Relaxed structures from a DFT study of these cases:
- an O vacancy with 2 La in place of 2 Hf beside it near the interface of orthorhombic HfO2(100) on amorphous SiO2
- an O vacancy near the interface of orthorhombic HfO2(100) on amorphous SiO2

They can include metastable forms and reference structures, such as a clean host or a free molecule. Learned potentials proposed many of the starting structures, and made any amorphous part.

A periodic cell (Hf48La2O173Si37, charge -2), relaxed in r2SCAN:
260
Lattice="11.2608 0 0 0.0512 11.2991 0 0 0 25.829" pbc="T T T"
O 6.701 1.1 0.066
O 2.853 6.03 0.107
O 4.902 7.671 0.227
O 7.216 8.881 0.247
O 9.271 1.952 0.317
O 4.862 4.189 0.307
O 0.332 6.792 0.259
O 2.421 10.934 0.376
Hf 2.364 1.851 0.94
Hf 9.052 4.149 0.933
Hf 1.085 4.993 0.952
Hf 3.525 9.33 1.103
Hf 11.218 8.588 1.157
Hf 6.779 10.731 1.223
Hf 5.845 2.829 1.273
Hf 4.585 5.869 1.268
Hf 10.407 0.62 1.414
Hf 8.162 7.41 1.365
O 4.203 1.639 1.727
O 8.731 10.729 1.69
O 10.84 3.737 1.815
O 6.524 6.225 1.815
O 1.823 8.438 1.833
O 5.283 10.072 2.35
O 0.916 1.112 2.419
O 1.971 3.408 2.365
O 7.618 3.353 2.351
O 8.812 5.62 2.534
O 9.846 7.931 2.511
O 6.436 1.044 2.635
O 3.096 5.591 2.562
O 10.966 10.208 2.635
O 4.097 7.904 2.656
O 5.222 4.094 2.899
O 0.651 6.159 2.893
O 7.443 8.651 2.957
O 2.985 10.695 2.972
O 9.737 1.643 3.065
Hf 4.577 0.549 3.573
Hf 0.212 2.869 3.587
Hf 6.989 5.146 3.6
Hf 2.349 7.33 3.593
Hf 9.205 9.686 3.687
Hf 3.354 4.096 3.943
Hf 7.885 1.838 3.959
Hf 10.201 6.324 3.993
Hf 5.598 8.588 3.951
Hf 1.235 10.86 3.962
O 3.418 2.002 4.354
O 5.751 6.523 4.422
O 8.02 11.084 4.448
O 10.238 4.255 4.456
O 1.2 8.783 4.453
O 0.46 1.316 4.99
O 7.213 3.588 4.961
O 2.675 5.837 5.036
O 9.477 8.12 5.017
O 4.991 10.343 4.958
O 1.604 3.583 5.112
O 6.1 1.321 5.166
O 8.371 5.853 5.173
O 10.634 10.376 5.213
O 3.912 8.067 5.277
O 4.609 4.293 5.592
O 6.891 8.832 5.635
O 9.07 2.041 5.692
O 0.109 6.563 5.664
O 2.408 11.068 5.673
Hf 2.248 1.837 6.223
Hf 9.01 4.108 6.245
Hf 4.498 6.326 6.239
Hf 6.781 10.893 6.223
Hf 11.257 8.66 6.26
Hf 5.787 2.891 6.55
Hf 10.273 0.661 6.6
Hf 1.273 5.159 6.586
Hf 8.028 7.475 6.606
Hf 3.568 9.675 6.623
O 4.098 1.716 6.987
O 10.831 3.996 7.093
O 6.322 6.319 7.075
O 1.842 8.53 7.051
O 8.603 10.778 7.092
O 5.352 10.206 7.547
O 0.798 1.186 7.584
O 7.559 3.453 7.596
O 3.046 5.706 7.593
O 9.808 7.987 7.619
O 1.958 3.423 7.728
O 6.447 1.185 7.776
O 8.696 5.695 7.794
O 10.972 10.236 7.803
O 4.141 8.003 7.97
O 5.178 4.088 8.181
O 9.685 1.771 8.349
O 0.675 6.329 8.263
O 2.975 10.803 8.334
O 7.413 8.496 8.362
Hf 4.715 0.583 8.823
Hf 6.86 5.251 8.836
Hf 2.325 7.465 8.821
Hf 0.177 2.908 8.88
Hf 9.167 9.77 8.917
Hf 3.409 4.121 9.147
Hf 7.828 1.903 9.234
Hf 10.052 6.464 9.208
Hf 1.123 10.93 9.246
Hf 5.612 8.575 9.397
O 3.621 2.074 9.572
O 1.165 8.83 9.64
O 10.617 4.543 9.823
O 5.544 6.485 9.777
O 8.002 11.16 9.765
O 6.923 3.682 10.124
O 0.543 1.383 10.209
O 2.662 5.939 10.189
O 9.43 8.208 10.242
O 5.058 10.383 10.172
O 1.669 3.62 10.255
O 6.096 1.329 10.441
O 8.308 5.902 10.393
O 10.585 10.473 10.375
O 8.937 2.43 10.907
O 3.986 8.166 10.944
O 4.324 4.228 11.031
O 11.206 6.778 10.956
O 6.883 8.77 11.046
O 2.151 10.771 11.118
Hf 0.946 5.162 11.278
Hf 0.048 8.822 11.429
La 2.534 1.748 11.6
Hf 4.313 6.251 11.584
Hf 6.709 10.819 11.569
Hf 8.252 4.133 11.712
Hf 5.659 2.82 11.822
Hf 8.153 7.438 11.922
La 10.051 0.882 12.177
O 6.384 5.848 12.187
O 11.089 3.861 12.448
O 1.683 8.36 12.363
Hf 3.216 9.59 12.404
O 8.396 10.884 12.489
O 2.299 5.724 12.815
O 9.809 8.212 12.881
O 6.025 1.082 12.974
O 8.833 5.727 13.068
O 5.319 10.049 13.116
O 11.053 10.302 13.152
O 3.443 0.4 13.251
O 4.557 3.148 13.525
O 1.966 3.074 13.606
O 4.58 6.799 13.565
O 7.139 7.8 13.639
O 8.309 3.432 13.701
Si 6.161 6.537 13.715
Si 4.94 0.198 13.83
Si 0.456 3.658 13.901
Si 10.292 9.211 14.073
Si 8.271 4.888 14.378
O 2.803 9.484 14.412
Si 3.341 3.312 14.508
Si 2.162 5.796 14.466
O 10.986 2.369 14.564
O 0.68 5.042 14.693
O 6.772 5.452 14.783
O 0.208 8.552 14.953
O 3.228 4.779 15.148
O 9.116 9.53 15.159
Si 1.796 8.666 15.311
O 2.229 7.105 15.367
O 5.065 0.502 15.461
O 3.116 2.19 15.653
O 9.191 5.042 15.692
O 0.523 0.249 15.938
Si 11.129 1.712 16.044
Si 4.409 1.643 16.427
O 9.613 1.512 16.548
O 5.318 3.002 16.588
Si 9.169 9.003 16.695
O 9.583 7.439 16.76
O 1.698 9.349 16.826
O 0.664 2.755 17.002
Si 9.656 5.857 16.994
Si 0.58 10.461 17.161
O 7.728 3.092 17.396
O 11.078 5.209 17.418
O 10.347 9.85 17.432
O 7.725 9.201 17.458
Si 6.24 3.524 17.8
Si 8.892 2.107 17.854
O 3.985 1.229 17.953
Si 0.041 3.765 18.115
O 6.238 5.099 18.214
O 8.791 5.508 18.3
O 0.815 0.092 18.477
O 8.275 0.868 18.667
O 9.99 2.973 18.682
Si 7.078 8.898 18.929
O 5.791 2.694 19.118
Si 7.442 5.782 19.097
O 5.47 9.019 19.232
O 7.364 7.365 19.295
Si 4.486 1.786 19.404
O 0.977 4.059 19.386
O 1.325 6.749 19.631
O 0.713 9.304 19.856
Si 0.424 10.88 19.947
Si 8.531 0.026 20.014
O 7.804 9.916 19.962
O 4.941 0.511 20.259
O 10.136 11.086 20.257
O 3.469 2.623 20.377
Si 1.276 5.298 20.363
O 3.125 8.544 20.448
O 7.571 5.092 20.549
Si 1.566 8.113 20.479
Si 4.718 8.689 20.649
O 2.742 5.076 20.97
O 1.171 0.369 21.086
O 8.03 0.934 21.225
O 5.177 4.368 21.198
O 5.306 7.352 21.35
Si 3.684 3.87 21.433
O 0.237 5.404 21.611
Si 4.792 0.106 21.819
Si 6.648 4.601 21.774
O 5.031 9.815 21.775
O 0.932 7.899 21.958
O 7.228 3.212 22.328
O 3.366 0.464 22.411
Si 1.782 0.66 22.539
Si 7.322 1.618 22.466
O 5.888 0.911 22.689
Si 0.421 6.565 22.748
O 6.523 5.717 22.941
Si 5.498 6.977 22.921
O 3.483 3.634 23.026
O 1.455 2.155 23.075
O 4.081 6.691 23.612
O 10.321 6.707 23.598
O 1.269 10.895 23.626
O 6.187 8.198 23.748
O 8.242 1.382 23.776
O 1.615 6.246 23.764
Si 2.548 2.855 24.11
Si 2.803 6.984 24.609
O 3.311 1.726 24.944
O 2.641 8.512 25.089
Si 7.935 1.938 25.243
Si 10.127 6.436 25.21
Si 5.835 8.697 25.23
Si 1.134 11.072 25.214
O 1.872 3.593 25.44
O 7.42 3.439 25.537
O 10.624 4.798 25.474
O 5.163 10.128 25.572
O 0.561 1.244 25.709
O 8.576 5.905 25.759
O 9.623 7.988 25.779
O 11.142 10.226 25.815

A periodic cell (Hf48La2O173Si37, charge -2), relaxed in r2SCAN:
260
Lattice="11.2608 0 0 0.0512 11.2991 0 0 0 25.829" pbc="T T T"
O 11.158 10.253 0.021
O 6.706 1.112 0.108
O 2.877 6.044 0.157
O 4.934 7.663 0.208
O 7.238 8.883 0.248
O 9.276 1.947 0.284
O 0.348 6.809 0.309
O 4.866 4.189 0.375
O 2.445 10.951 0.374
Hf 2.394 1.879 0.945
Hf 9.071 4.162 0.948
Hf 1.095 5.003 0.972
Hf 3.549 9.339 1.099
Hf 11.251 8.615 1.192
Hf 6.809 10.732 1.243
Hf 5.872 2.838 1.33
Hf 4.62 5.897 1.298
Hf 10.421 0.653 1.433
Hf 8.195 7.426 1.398
O 4.225 1.637 1.747
O 8.757 10.748 1.718
O 10.861 3.724 1.824
O 6.562 6.227 1.846
O 1.856 8.455 1.866
O 0.951 1.129 2.433
O 2.009 3.434 2.394
O 7.665 3.361 2.393
O 5.311 10.087 2.369
O 9.888 7.943 2.549
O 3.181 5.605 2.635
O 8.86 5.63 2.551
O 4.15 7.912 2.63
O 6.463 1.055 2.683
O 10.993 10.234 2.657
O 0.707 6.145 2.924
O 5.277 4.065 2.974
O 7.479 8.678 2.967
O 3.017 10.704 2.995
O 9.764 1.656 3.096
Hf 4.6 0.557 3.595
Hf 0.258 2.882 3.609
Hf 7.037 5.147 3.635
Hf 2.417 7.343 3.617
Hf 9.248 9.701 3.718
Hf 7.915 1.851 4.007
Hf 3.407 4.103 4.001
Hf 10.261 6.323 4.02
Hf 5.635 8.602 3.956
Hf 1.261 10.879 3.976
O 3.46 2.005 4.394
O 5.789 6.537 4.436
O 10.283 4.256 4.489
O 1.229 8.786 4.469
O 8.057 11.093 4.488
O 0.497 1.331 5.002
O 7.258 3.603 5.021
O 9.524 8.127 5.043
O 5.034 10.358 4.987
O 2.722 5.849 5.092
O 6.149 1.335 5.24
O 1.655 3.583 5.165
O 8.428 5.854 5.178
O 3.917 8.09 5.213
O 10.672 10.391 5.233
O 9.105 2.051 5.742
O 4.645 4.292 5.667
O 0.153 6.549 5.711
O 6.917 8.83 5.653
O 2.436 11.077 5.694
Hf 2.276 1.844 6.262
Hf 9.062 4.117 6.288
Hf 4.545 6.369 6.258
Hf 0.068 8.656 6.271
Hf 6.827 10.9 6.257
Hf 10.312 0.675 6.631
Hf 5.827 2.912 6.622
Hf 1.337 5.151 6.648
Hf 8.087 7.459 6.603
Hf 3.613 9.68 6.605
O 4.13 1.722 7.05
O 10.886 3.969 7.129
O 6.394 6.263 7.055
O 1.912 8.517 7.082
O 8.644 10.788 7.128
O 0.827 1.19 7.585
O 9.881 7.969 7.636
O 5.395 10.22 7.593
O 7.607 3.465 7.677
O 3.137 5.679 7.655
O 1.999 3.415 7.826
O 8.75 5.714 7.795
O 4.257 7.967 7.806
O 11.016 10.22 7.784
O 6.498 1.192 7.867
O 5.23 4.012 8.325
O 0.755 6.219 8.336
O 7.495 8.529 8.328
O 9.713 1.745 8.433
O 3.044 10.78 8.35
Hf 4.732 0.663 8.869
Hf 0.219 2.907 8.947
Hf 6.912 5.256 8.87
Hf 2.508 7.419 8.873
Hf 9.212 9.738 8.897
Hf 10.163 6.438 9.194
Hf 1.196 10.802 9.217
Hf 7.869 1.955 9.319
Hf 3.412 4.1 9.282
Hf 5.645 8.678 9.272
O 5.612 6.559 9.646
O 1.161 8.667 9.583
O 3.563 2.066 9.683
O 10.18 4.324 9.766
O 8.116 11.205 9.859
O 0.59 1.269 10.118
O 9.547 8.165 10.244
O 5.109 10.461 10.188
O 7.156 3.81 10.343
O 2.725 5.885 10.256
O 10.69 10.293 10.303
O 8.352 6.018 10.374
O 6.087 1.49 10.527
O 1.532 3.715 10.463
O 3.885 8.202 10.512
O 6.861 8.816 10.941
O 4.581 4.272 11.032
O 11.248 6.53 11.01
O 2.115 10.56 11.137
O 8.802 2.308 11.165
Hf 8.973 4.31 11.445
Hf 4.406 6.418 11.434
Hf 0.217 8.649 11.435
La 2.383 1.615 11.622
Hf 6.715 10.84 11.583
La 9.992 0.497 11.878
Hf 1.219 5.284 11.891
Hf 8.209 7.592 11.875
Hf 5.905 3.013 11.991
O 6.329 6.327 12.139
O 1.882 8.078 12.296
O 10.786 4 12.473
Hf 3.326 9.491 12.464
O 8.351 10.521 12.514
O 3.056 5.706 12.871
O 9.961 8.063 12.884
O 6.098 1.171 13.023
O 8.706 5.776 12.975
O 3.502 0.384 13.146
O 5.394 10.139 13.141
O 11.203 10.124 13.074
O 7.389 3.756 13.226
O 4.575 7.677 13.208
Si 0.198 2.725 13.303
O 1.805 3.33 13.344
O 4.378 3.103 13.403
Si 6.06 7.145 13.574
O 7.298 8.127 13.632
Si 4.966 0.289 13.816
O 0.847 5.814 13.85
Si 7.751 5.102 14.119
Si 10.421 9.097 14.054
Si 3.125 3.384 14.359
Si 2.344 5.999 14.374
O 2.704 9.621 14.352
O 6.386 5.896 14.61
O 10.974 2.666 14.853
O 0.311 8.465 14.997
O 9.253 9.54 15.105
O 3.007 4.752 15.198
Si 1.879 8.699 15.343
O 4.949 0.593 15.439
O 2.896 2.184 15.44
O 2.584 7.237 15.379
O 8.646 4.963 15.467
O 0.423 0.245 15.966
Si 11.064 1.728 16.148
Si 4.17 1.731 16.321
O 5.068 3.099 16.479
O 9.45 7.323 16.491
O 9.52 1.482 16.599
Si 9.187 8.922 16.605
Si 9.378 5.727 16.695
O 1.77 9.402 16.833
O 10.783 4.976 17.009
Si 0.562 10.427 17.161
O 0.585 2.598 17.28
O 7.507 3.039 17.256
O 7.744 9.167 17.375
O 10.39 9.669 17.426
Si 6.046 3.552 17.679
O 3.738 1.331 17.849
Si 8.691 2.12 17.817
Si 11.065 3.774 18.07
O 6.092 5.127 18.084
O 8.636 5.5 18.107
O 0.82 0.01 18.494
O 8.022 0.923 18.66
O 9.724 3.045 18.669
Si 7.054 8.898 18.838
O 5.582 2.748 19.005
Si 7.321 5.779 18.954
O 7.275 7.355 19.205
O 5.446 9.065 19.156
Si 4.284 1.837 19.305
O 0.666 4.314 19.304
O 1.265 6.897 19.659
O 7.792 9.891 19.885
Si 8.403 0.058 19.961
Si 0.32 10.945 19.963
O 4.762 0.558 20.147
O 0.545 9.367 20.079
O 10.03 11.25 20.102
O 3.305 2.658 20.332
Si 1.151 5.426 20.335
O 7.452 5.075 20.397
O 3.082 8.719 20.389
Si 1.547 8.225 20.549
Si 4.689 8.787 20.585
O 2.624 5.094 20.877
O 0.994 0.492 21.112
O 7.905 0.863 21.244
O 5.071 4.373 21.151
O 5.207 7.435 21.315
Si 3.565 3.903 21.379
O 0.182 5.513 21.636
Si 4.692 0.188 21.725
Si 6.565 4.626 21.664
O 5.061 9.914 21.696
O 1.085 7.925 22.075
O 7.201 3.262 22.225
O 3.254 0.451 22.34
Si 7.219 1.671 22.423
Si 1.687 0.7 22.54
O 5.729 1.072 22.593
O 6.482 5.765 22.814
Si 0.458 6.61 22.81
Si 5.459 7.026 22.871
O 3.385 3.681 22.98
O 1.392 2.182 23.118
O 4.071 6.702 23.608
O 10.356 6.783 23.649
O 1.224 10.919 23.64
O 6.172 8.224 23.72
O 8.115 1.436 23.752
O 1.618 6.201 23.836
Si 2.516 2.885 24.108
Si 2.817 6.976 24.64
O 3.31 1.762 24.926
O 2.649 8.508 25.115
Si 7.912 1.959 25.247
Si 10.148 6.468 25.248
Si 5.86 8.702 25.221
Si 1.141 11.098 25.232
O 1.879 3.617 25.46
O 10.64 4.823 25.497
O 7.418 3.46 25.582
O 5.186 10.129 25.585
O 0.583 1.27 25.737
O 8.597 5.927 25.78
O 9.647 8.016 25.826

A periodic cell (Hf48La2O173Si37, charge -1, net moment 1 μB), relaxed in r2SCAN:
260
Lattice="11.2608 0 0 0.0512 11.2991 0 0 0 25.829" pbc="T T T"
O 11.164 10.241 0.021
O 6.725 1.109 0.096
O 2.877 6.029 0.132
O 4.938 7.668 0.222
O 9.294 1.95 0.311
O 0.362 6.794 0.282
O 7.252 8.876 0.259
O 4.88 4.183 0.363
O 2.453 10.936 0.368
Hf 2.406 1.866 0.94
Hf 9.084 4.153 0.953
Hf 1.107 4.99 0.954
Hf 3.562 9.326 1.08
Hf 11.261 8.595 1.175
Hf 6.821 10.731 1.229
Hf 5.889 2.833 1.315
Hf 4.624 5.889 1.281
Hf 10.44 0.638 1.431
Hf 8.207 7.415 1.391
O 4.242 1.635 1.738
O 8.77 10.739 1.717
O 10.874 3.737 1.837
O 6.564 6.225 1.845
O 1.867 8.449 1.856
O 0.963 1.129 2.435
O 2.025 3.432 2.387
O 7.673 3.361 2.39
O 5.325 10.089 2.358
O 9.897 7.939 2.537
O 3.187 5.61 2.623
O 8.864 5.63 2.565
O 4.156 7.92 2.643
O 6.482 1.054 2.669
O 11.012 10.222 2.656
O 0.714 6.161 2.927
O 5.286 4.067 2.968
O 7.492 8.665 2.975
O 3.03 10.71 2.996
O 9.786 1.654 3.096
Hf 4.616 0.56 3.579
Hf 0.274 2.885 3.603
Hf 7.04 5.153 3.629
Hf 2.419 7.347 3.607
Hf 9.256 9.699 3.702
Hf 5.644 8.608 3.949
Hf 7.935 1.852 3.988
Hf 3.419 4.111 3.989
Hf 10.268 6.331 4.019
Hf 1.278 10.88 3.968
O 3.471 2.013 4.382
O 5.801 6.542 4.449
O 10.302 4.264 4.497
O 1.251 8.793 4.478
O 8.074 11.096 4.478
O 0.518 1.336 5.01
O 7.275 3.605 5.013
O 9.539 8.134 5.041
O 5.05 10.366 4.98
O 2.736 5.861 5.089
O 6.166 1.34 5.214
O 1.663 3.601 5.157
O 8.434 5.861 5.195
O 3.941 8.1 5.241
O 10.69 10.395 5.232
O 9.128 2.059 5.734
O 4.657 4.303 5.669
O 0.16 6.566 5.723
O 6.932 8.84 5.655
O 2.448 11.082 5.699
Hf 2.306 1.854 6.24
Hf 6.848 10.907 6.241
Hf 9.081 4.121 6.273
Hf 4.555 6.378 6.254
Hf 0.077 8.679 6.268
Hf 10.342 0.675 6.613
Hf 5.859 2.906 6.585
Hf 1.351 5.176 6.638
Hf 8.091 7.481 6.601
Hf 3.629 9.696 6.607
O 4.157 1.728 7.016
O 6.396 6.289 7.086
O 1.921 8.519 7.089
O 8.671 10.799 7.107
O 10.893 4.014 7.157
O 0.86 1.211 7.607
O 9.886 8 7.629
O 5.412 10.225 7.58
O 7.633 3.472 7.67
O 3.142 5.712 7.657
O 6.513 1.203 7.825
O 2.022 3.434 7.78
O 8.761 5.719 7.815
O 11.046 10.255 7.82
O 4.261 7.998 7.864
O 5.278 4.028 8.312
O 7.501 8.534 8.345
O 9.754 1.762 8.401
O 0.77 6.269 8.372
O 3.049 10.784 8.365
Hf 4.761 0.642 8.844
Hf 0.249 2.88 8.906
Hf 6.924 5.254 8.856
Hf 2.486 7.506 8.866
Hf 9.234 9.801 8.916
Hf 3.465 4.098 9.195
Hf 10.144 6.515 9.163
Hf 7.902 1.917 9.284
Hf 5.675 8.69 9.302
Hf 1.208 10.899 9.282
O 3.611 2.084 9.594
O 1.168 8.769 9.628
O 5.614 6.551 9.71
O 8.042 11.178 9.773
O 10.406 4.43 9.91
O 0.65 1.361 10.211
O 2.722 5.923 10.23
O 9.518 8.226 10.233
O 5.151 10.466 10.181
O 1.649 3.67 10.342
O 7.189 3.784 10.335
O 8.379 5.999 10.365
O 10.66 10.452 10.394
O 6.17 1.459 10.508
O 3.91 8.206 10.624
O 8.99 2.307 11.023
O 11.185 6.675 11.008
O 6.906 8.831 10.993
O 4.493 4.284 11.068
O 2.176 10.678 11.186
Hf 8.944 4.284 11.422
Hf 1.132 5.244 11.413
Hf 4.411 6.382 11.446
Hf 0.13 8.771 11.442
Hf 6.779 10.874 11.59
La 2.653 1.716 11.697
Hf 5.831 2.92 11.948
Hf 8.169 7.531 11.872
La 10.232 0.769 12.146
O 6.356 6.217 12.14
O 1.782 8.198 12.303
O 10.937 3.968 12.489
Hf 3.269 9.503 12.484
O 8.486 10.841 12.469
O 2.379 5.683 12.942
O 9.861 8.146 12.865
O 6.081 1.097 13.045
O 8.786 5.704 12.987
O 5.39 10.053 13.111
O 7.528 3.629 13.208
O 11.159 10.177 13.158
O 3.471 0.301 13.304
O 4.52 7.326 13.335
O 4.402 3.075 13.482
O 1.817 3.075 13.622
Si 6.072 6.949 13.621
O 7.244 8.021 13.641
Si 4.986 0.181 13.855
Si 0.324 3.674 13.939
Si 7.86 4.954 14.128
Si 10.32 9.134 14.071
O 2.723 9.438 14.428
Si 3.226 3.243 14.518
O 10.812 2.392 14.571
O 6.495 5.72 14.636
Si 2.123 5.752 14.574
O 0.601 5.068 14.701
O 0.193 8.414 14.966
O 9.141 9.54 15.117
O 3.151 4.686 15.229
Si 1.759 8.611 15.367
O 5.046 0.462 15.491
O 8.799 4.856 15.466
O 2.264 7.064 15.46
O 3.007 2.069 15.61
O 0.334 0.182 15.915
Si 10.971 1.66 16.038
Si 4.299 1.571 16.43
O 9.454 1.474 16.537
O 9.346 7.298 16.485
O 5.159 2.964 16.572
Si 9.076 8.899 16.612
Si 9.362 5.709 16.741
O 1.633 9.35 16.841
O 0.532 2.682 16.995
O 10.79 5.066 17.16
Si 0.448 10.401 17.16
O 7.564 3.017 17.383
O 7.645 9.135 17.391
O 10.277 9.652 17.426
Si 6.084 3.475 17.788
Si 8.743 2.058 17.858
O 3.869 1.164 17.953
Si 11.117 3.746 18.036
O 8.569 5.44 18.107
O 6.049 5.052 18.177
O 0.647 0.072 18.45
O 8.169 0.816 18.69
O 9.841 2.944 18.663
Si 7.013 8.851 18.878
Si 7.293 5.729 19.009
O 5.663 2.645 19.107
O 7.258 7.308 19.224
O 5.418 9.018 19.219
O 0.792 4.17 19.265
Si 4.372 1.728 19.406
O 1.262 6.79 19.615
O 0.684 9.328 19.888
O 7.784 9.824 19.916
Si 0.341 10.889 19.957
Si 8.5 11.259 20.026
O 4.86 0.474 20.268
Si 1.187 5.324 20.308
O 10.056 11.068 20.288
O 3.362 2.575 20.377
O 7.484 5.032 20.45
O 3.099 8.548 20.449
Si 1.54 8.131 20.49
Si 4.692 8.688 20.651
O 2.661 5.032 20.863
O 1.09 0.409 21.076
O 5.097 4.345 21.164
O 7.908 0.817 21.254
O 5.283 7.349 21.343
Si 3.6 3.853 21.392
O 0.209 5.418 21.606
Si 6.585 4.564 21.706
Si 4.733 0.087 21.837
O 5.014 9.8 21.792
O 0.938 7.898 21.977
O 7.176 3.177 22.252
O 3.293 0.422 22.407
Si 1.717 0.658 22.534
Si 7.248 1.591 22.467
O 5.799 0.922 22.718
Si 0.429 6.561 22.758
O 6.507 5.682 22.878
Si 5.505 6.96 22.907
O 3.405 3.657 22.992
O 1.411 2.147 23.093
O 4.097 6.678 23.624
O 10.338 6.708 23.622
O 1.218 10.894 23.633
O 6.224 8.16 23.747
O 8.194 1.405 23.77
O 1.627 6.233 23.773
Si 2.519 2.857 24.099
Si 2.819 6.968 24.618
O 3.313 1.743 24.929
O 2.662 8.499 25.103
Si 10.154 6.442 25.232
Si 5.881 8.685 25.223
Si 1.148 11.082 25.225
Si 7.946 1.95 25.25
O 1.878 3.599 25.446
O 10.649 4.801 25.495
O 7.44 3.45 25.575
O 5.207 10.118 25.565
O 0.592 1.255 25.734
O 8.606 5.91 25.787
O 9.659 7.995 25.806
